{"compound": "single ruthenium adatom on the (100) surface of copper with quarter-monolayer nitrogen coverage", "method": "RPBE", "remark": "the same calculation in r2SCAN+rVV10 missed its lab check on metal adatoms; the added element's arrangement is assumed", "atomic adsorption energy with respect to the isolated atom (negative means binding) [eV]": -4.396}